First-principles data

Formula, System, Method, Remark, Distance between the attacked La and the leaving O [Å], Distance from the molecule-derived O to the attacked La site [Å], Interatomic distance between the reacting molecule's O and the migrating H [Å], O···H distance (leaving atom to transferred atom) [Å]
amorphous La2Si2O7, "reaction La-O + H2O → La-OH + H-O of one molecule with one La-O bond, at one 2.43 Å bond picked as typical, with the attacked La bonded to 8 O, and the leaving O to 1 Si and 2 La at angles of 108° and 157° to the bond, with the molecule beside it, before it reacts", r2SCAN+rVV10, a learned potential made the glass; other bonds change too, 2.55, 2.78, 1.01, 3.00